Calculated properties

We ran DFT-PBEsol on the band of the rock of CH3 bonded to Si (the highest in wavenumber of 3 such; 3 modes per cell) at the reacting site before the step O-SiMe3* + AlMe2(OiPr) → O-AlMe(OiPr)* + SiMe4 (earlier: SiMe3(NMe2) binds at O-H and loses NMe2 as HNMe2) on hydroxylated α-cristobalite SiO2(101) (single silanols, 4.9 OH/nm²) (simulation cell of 1.6 nm²) (remark: such values missed their lab check in r2SCAN+rVV10) and found that its mean harmonic wavenumber weighted by IR intensity is 831 cm⁻¹.